DFT results

When MoO(P2O7) [C2/m] (300 K) is calculated with r2SCAN+rVV10, the median phonon MFP for thermal transport is 20 nm, the median heat-carrier speed is 3.1 km s⁻¹ and the median relaxation time τ of the heat carriers is 6.9 ps.
We ran r2SCAN+U on Ni2InSbO6 [R3] (300 K) and found that its median phonon MFP for thermal transport is 95 nm, its median heat-carrier speed is 3.4 km s⁻¹ and its median relaxation time τ of the heat carriers is 25 ps.
When BaSb [P-6m2] (300 K) is calculated with r2SCAN+rVV10, the median phonon MFP for thermal transport is 21 nm, the median heat-carrier speed is 1.6 km s⁻¹ and the median relaxation time τ of the heat carriers is 12 ps.
We ran r2SCAN+U on BaCo2V2O8 [I41/acd] (at 300 K) and found that its median phonon MFP for thermal transport is 21 nm, its median heat-carrier speed is 2.5 km s⁻¹ and its median relaxation time τ of the heat carriers is 7.9 ps.
We ran r2SCAN+U on orthorhombic BiCrO3 (300 K) and found that its median phonon MFP for thermal transport is 1.7 nm, its median heat-carrier speed is 2.2 km s⁻¹ and its median relaxation time τ of the heat carriers is 1.2 ps.
We ran r²SCAN on Ca2NAt [R-3m] (300 K) and found that its median phonon MFP for thermal transport is 19 nm, its median heat-carrier speed is 2.2 km s⁻¹ and its median relaxation time τ of the heat carriers is 11 ps.
When CdIn2S4 [Fd-3m] (at 600 K) is calculated with r²SCAN, the median phonon MFP for thermal transport is 62 nm, the median heat-carrier speed is 2.6 km s⁻¹ and the median relaxation time τ of the heat carriers is 29 ps.
When Ba2Cd2As3 [C2/m] (300 K) is calculated with r2SCAN+rVV10, the median phonon MFP for thermal transport is 36 nm, the median heat-carrier speed is 1.9 km s⁻¹ and the median relaxation time τ of the heat carriers is 17 ps.
When Y2Si2O7 [Pnma] (at 600 K) is calculated with r²SCAN, the median phonon MFP for thermal transport is 22 nm, the median heat-carrier speed is 3.6 km s⁻¹ and the median relaxation time τ of the heat carriers is 5.8 ps.
We ran r2SCAN+rVV10 on BaCu2SnSe4 [Ama2] (300 K) and found that its median phonon MFP for thermal transport is 39 nm, its median heat-carrier speed is 1.9 km s⁻¹ and its median relaxation time τ of the heat carriers is 17 ps.
We ran r²SCAN on AgZn2BO4 [I-42m] (300 K) and found that its median phonon MFP for thermal transport is 41 nm, its median heat-carrier speed is 2.4 km s⁻¹ and its median relaxation time τ of the heat carriers is 16 ps.
We ran r2SCAN+U on FeCrF6 [R-3] (300 K) and found that its median phonon MFP for thermal transport is 23 nm, its median heat-carrier speed is 3.4 km s⁻¹ and its median relaxation time τ of the heat carriers is 6.3 ps.
We ran r2SCAN+rVV10 on Rb2CuTaSe4 [Fddd] (300 K) and found that its median phonon MFP for thermal transport is 11 nm, its median heat-carrier speed is 1.4 km s⁻¹ and its median relaxation time τ of the heat carriers is 7.2 ps.
We ran r²SCAN on 4H-AlN [P63mc] (at 600 K) and found that its median phonon MFP for thermal transport is 55 nm, its median heat-carrier speed is 5.9 km s⁻¹ and its median relaxation time τ of the heat carriers is 9.3 ps.
When Zn3Mn9O16 [P-4m2] (at 300 K) is calculated with r2SCAN+U, the median phonon MFP for thermal transport is 99 nm, the median heat-carrier speed is 3.3 km s⁻¹ and the median relaxation time τ of the heat carriers is 23 ps.
We ran r²SCAN on Cu2InAlSe2S2 [C2] (300 K) and found that its median phonon MFP for thermal transport is 180 nm, its median heat-carrier speed is 2.5 km s⁻¹ and its median relaxation time τ of the heat carriers is 59 ps.